First-principles data

crystal; space group; functional; r2SCAN volume at 300 K including vibrational effects [Å³/atom]
YZn4Al4P8; No. 164; r²SCAN, at 300 K with vibrations; 20.06